Calculated properties

[DFT (r2SCAN)] diffusion of the Al self-interstitial along the coincidence interface of Al3Sc(111) with N-terminated wurtzite AlN(000-1), matched at 4:13 surface cells, rotated by 13.9°, AlN strained by 3.2% and 3.2% (remark: this method missed its lab check; an idealized interface): migration barrier (along [10-1]) = 1.48 eV, migration barrier (along [-12-1]) = 1.48 eV, migration barrier in the easiest direction minus the bulk's = 1.41 eV, migration barrier in the easiest direction minus the bulk's, plus the segregation energy = -1.46 eV
[PBEsol at r2SCAN's lattice] hexagonal lanthanum oxide, Si–H defect pair (Si_La–H_i), charge +2, C1 but nearly Cs symmetry (remark: may depend on the cell's size and k-points): bond length H-O (at the defect) = 1.003 Å, distance H···O (to the nearest acceptor that the defect's H faces) = 1.8 Å, mean distance from Si to 4 O neighbours (for the defect's Si) = 1.666 Å
[binary-encounter-Bethe (BEB) theory on G0W0 levels//ωB97X-D3(BJ)] gaseous Si(CF3)4, name: tetrakis(trifluoromethyl)silane (remark: not checked against measurements): electron-impact ionization rate coefficient (Maxwellian electrons, kT = 2 eV) = 4.5e-17 m³/s, electron-impact ionization rate coefficient (Maxwellian electrons, kT = 3 eV) = 7.6e-16 m³/s, electron-impact ionization rate coefficient (Maxwellian electrons, kT = 5 eV) = 9.3e-15 m³/s, electron-impact ionization rate coefficient (Maxwellian electrons, kT = 10 eV) = 8.1e-14 m³/s
[r2SCAN ΔSCF on HSE06 geometries] Al2O3 on (0001)-oriented Al0.25Ga0.75N, O atom (bonded to 3 Al at 1.71 to 1.86 Å; 5.0 Å from the defect's centre; 5.1 Å into the amorphous Al2O3 from the interface at the Ga face (0001) of Al0.25Ga0.75N) at an O vacancy (charge 0; 3.6 Å into the amorphous Al2O3 from the interface at the Ga face (0001) of Al0.25Ga0.75N) in a stack (remark: atoms' shifts narrowly missed their lab check; one small model of the interface; the glass has partly ordered): core-level O 1s binding-energy shift (relative to the same atom without the defect) = -0.02 eV
[LAK with a full core hole on r2SCAN geometries] amorphous indium gallium zinc oxide with an atomic ratio of In:Ga:Zn = 3:2:1, hydroxyl's O at interstitial H (charge +1) (remark: such values missed their lab check; a learned potential made the glass; some sites include a lasting rearrangement of the glass): shift of the onset of the O K-edge absorption (relative to the same atom without the defect, mean over 32 sites) = 1.86 eV, shift of the onset of the O K-edge absorption (relative to the same atom without the defect, lowest of 32 sites) = 0.86 eV, shift of the onset of the O K-edge absorption (relative to the same atom without the defect, highest of 32 sites) = 2.50 eV, scatter (1σ) of the shift of the onset of the O K-edge absorption (over 32 sites) = 0.40 eV, shift of the onset of the O K-edge absorption (relative to the same atom without the defect, mean over the 3 sites where it's bonded to 1 Ga and 1 Zn) = 1.71 eV, shift of the onset of the O K-edge absorption (relative to the same atom without the defect, mean over the 4 sites where it's bonded to 2 In) = 1.34 eV
[a mean-field microkinetic model on optB88-vdW//rev-vdW-DF2 (worse than guessing on published processes)] thermal ALD of Pt on Pt(111) using Pt(CH2CHCH2)2 and O2, doses: 10 Pa for 2 s then 100 Pa for 10 s, with 5 s purges (remark: this model missed its lab check; the precursor already loosens a ligand as it lands; the model has no sink for the precursor's carbon, so any that stays limits growth; no sign that the precursor is stable; near this end, growth that counts as self-limited may still rise with the dose): highest temperature of the ALD window (scanned from 50 to 400 °C) = 300 °C
[LAK with a full core hole on r2SCAN geometries] amorphous indium gallium zinc oxide with an atomic ratio of In:Ga:Zn = 2:3:1, O atom (neighbours Ga at 1.90 Å (which has 3 O), Zn at 1.94 Å (4 O), In at 2.13 Å (5 O); 1.94 Å from the defect) at an O vacancy (charge 0; the missing O was bonded to 2 In, 1 Ga and 1 Zn; nearest metals Ga at 1.6 Å, In at 1.7 Å, Zn at 2.1 Å, In at 2.5 Å and In at 3.5 Å) (remark: such values missed their lab check; a learned potential made the glass): shift of the onset of the O K-edge absorption (relative to the same atom without the defect) = -0.22 eV, shift of the centroid of the O K-edge absorption (relative to the same atom without the defect) = -0.83 eV
[LAK on r2SCAN geometries] amorphous Ga-Zn-O with Ga:Zn = 1:5, Zn atom (bonded to 4 O at 1.99 to 2.02 Å), defect-free, quenched sample 4 (remark: such values missed their lab check; a learned potential made the glass): quadrupole coupling C_Q of ⁶⁷Zn = -8.2 MHz